First-principles data

| crystal | space group | theory | remark | formation energy [eV/atom] |
|---|---|---|---|---|
| AlCu₄Zr | F4̄3m, No. 216 | hybrid DFT (HSE06) | doubtful: it includes the strain energy of another functional's geometry | -0.16 |
| CdZn4S4Se | R3m | DFT-PBEsol | - | -0.73 |
| Li6OTe2 | P-3m1 | DFT (r2SCAN) | - | -1.38 |
| Pb₄S₂SeTe | I4̄m2, No. 119 | DFT (r2SCAN) | - | -0.60 |
| CMg₂OSc₆ | Fm3̄m, No. 225 | hybrid DFT (HSE06) | - | -0.88 |
| Ba2CaWO6 | I4/m | DFT (LDA) | - | -3.18 |
| AlRhRu | Cmcm, No. 63 | r²SCAN+rVV10 | - | -0.25 |
| O₆PbRaTe | P312, No. 149 | DFT (r2SCAN) | - | -1.62 |
| O₈SnSr₂Ti₂ | C2/m, No. 12 | DFT-PBEsol | - | -2.84 |
| AlCaMgZn₂ | I4̄m2, No. 119 | MACE-MPA-0 (machine-learned potential) | - | -0.23 |
| Ag₂BeGeSe₄ | I4̄2m, No. 121 | DFT-PBEsol | - | -0.26 |
| AgNaNb₆O₁₆ | C2, No. 5 | MACE-MPA-0+D3(BJ) (machine-learned potential) | - | -2.55 |
| Cu2In2STe3 | C2 | optB88-vdW | - | -0.35 |
| Mo₆SiZn | Pm3̄, No. 200 | DFT-PBEsol | - | -0.20 |
| As₃B₂GaInSb | Cm, No. 8 | DFT (r2SCAN) | - | 0.04 |
| Ir7Ga | Fm-3m | r²SCAN+rVV10 | - | -0.08 |
| InAl3As3Sb | P3m1 | LAK | - | -0.41 |
| AlAs₄GaIn₂ | R3m, No. 160 | DFT-PBEsol | - | -0.26 |
| Ca₄PdZn | P4/mmm, No. 123 | optB88-vdW | - | -0.37 |
| KScSeTe | P1, No. 1 | DFT-PBEsol | - | -1.43 |
| Cu₃Ni | R3̄m, No. 166 | RPA@PBEsol | doubtful: it includes the strain energy of another functional's geometry | 0.05 |
| Cl₄O₂Rb₂Ru | I4/mmm, No. 139 | DFT (r2SCAN) | - | -1.43 |
| BaI₆KRbSr | R3, No. 146 | PET-OMAD-S+D3(BJ) (machine-learned potential) | - | -1.92 |
| LaCoGa3 | I4mm | MS1 | doubtful: it includes the strain energy of another functional's geometry | -0.53 |
| CNZr₃ | R32, No. 155 | SevenNet-0 (machine-learned potential) | - | -1.08 |
| Ba₂Si₆Sr | R3̄, No. 148 | PET-OMAD-S (machine-learned potential) | - | -0.41 |
| WNbRuNi | Pmmm | optPBE-vdW | - | -0.08 |
| MgBi2O6 | C2/m | DFT (LDA) | - | -1.13 |
| CaSbSn₂ | P4/mmm, No. 123 | SOGGA | - | -0.50 |
| As₃In₄Sb | Amm2, No. 38 | PET-MAD-S 1.6 (machine-learned potential) | - | -0.32 |
| BeCd₂Te₄Zn | I4̄, No. 82 | r²SCAN+D3(BJ) | doubtful: it includes the strain energy of another functional's geometry | -0.49 |
| Ge₄S₃Se₂Sn₂Te | Cm, No. 8 | DFT-PBEsol | - | -0.28 |